compound & system & theory & remark & result \\
\hline
otherwise H-covered 4H-SiC(000-1) with bilayer steps & reaction SiCl2(g) → SiCl2* (addition to dangling bonds; the Si atom bridges the two sites) at an atom of a step's edge and the lower terrace's nearest (bare Si and bare C), 2.62 nm² cell & rev-vdW-DF2//r²SCAN+rVV10 & r2SCAN+rVV10 missed its lab check on barriers; a barrierless path may exist & barrier height referenced to the adsorbed state -0.03 eV; ΔETS with reactants at infinite separation as reference -1.48 eV; reverse barrier height Eb,rev 2.39 eV \\
gaseous SiF3(OiPr) & name: trifluoro(isopropoxy)silane & ωB97M-V without VV10//ωB97X-D3(BJ) & not checked against measurements & α_iso (static, electronic) 9.42 Å³ \\